Task: estimate the HSE06 result for the (112̄0) surface of CdHgS₂ (space group P3m1) (8.3 Å slab).
Answer: calculated band gap 2.33 eV

Task: estimate the LDA result for a sheet of InTe (space group P63/mmc) (3 layers).
Answer: mean electron effective mass 0.11 m_e